1. clean W(110), reaction Hf(NMe2)4 → C8H23HfN4* + H* (by C-H scission; Hf(NMe2)4 = tetrakis(dimethylamido)hafnium) at a full inhibitor layer of tris(dimethylamino)(methyl)silane (bound by SiMe(NMe2)3 → SiC5H15N2* + C2H6N*; 1.3 per nm²), surface cell area 1.48 nm², p = 10 Pa: transition-state theory on r²SCAN+rVV10 (remark: not checked against measurements; a product has no bond to the surface, and might desorb; an unconfirmed saddle; assumes that the H is carried off; the inhibitors move aside, over an unknown barrier; with estimated vibrations) log₁₀ of the net reaction rate per surface site (s⁻¹) at 150 °C, side reactions ignored -15.7, log₁₀ of the net reaction rate per surface site (s⁻¹) at 250 °C, side reactions ignored -14.0, log₁₀ of the net reaction rate per surface site (s⁻¹) at 350 °C, side reactions ignored -12.8
2. amorphous SiO2 with 4.1 OH/nm², reaction O-[C3H9Si]* + Ni(dmap)2 → O-Ni(dmap)* + [C3H9Si]dmap (Ni(dmap)2 = bis(1-dimethylamino-2-propoxo)nickel) at a full inhibitor layer of (dimethylamino)trimethylsilane (bound by SiMe3(NMe2) + H* → SiC3H9* + C2H7N; 2.8 per nm²), supercell area of 1.45 nm²: r²SCAN+rVV10 (remark: not checked against measurements; one patch of a glass that a learned potential made; the slab has a lower form) reaction energy with the products still adsorbed, referenced to the separated reactants 1.36 eV, overall reaction energy, separated reactants to separated products 0.69 eV